Formula  Space group  Case  Functional  E_vac − E_VBM [eV]
Ga2Cu2SeS3  #5  (001) slab, terminated by Cu over Se, from the bulk band edges  r2SCAN meta-GGA  5.08